Computed values

Ba$_{5}$K$_{4}$O$_{28}$W$_{7}$ (P-4) / r2SCAN / density 5.49 g/cm3 / E$_{hull}$ (compound itself excluded from the hull) 30 meV/atom / cohesive energy per atom 6.07 eV/atom
Hg$_{2}$InLi (P4/mmm) / r2SCAN+rVV10 / width of the spectral range with hyperbolic behavior 0.00 eV / metric chroma (C*) 1 / CIELAB lightness 93 / red–green coordinate a* 0.00 / colour coordinate b* -1 / minimum plasma energy over polarizations 8.54 eV
Li4ThGe2 (R-3m) / r2SCAN+rVV10 / density 5.16 g/cm3 / cohesive energy per atom 3.54 eV/atom / D(E$_{F}$) 0.132 per eV per atom
Al$_{2}$K$_{2}$O$_{7}$Sb$_{2}$ (P-3m1) / r2SCAN+rVV10 / formation energy per atom -2.4 eV/atom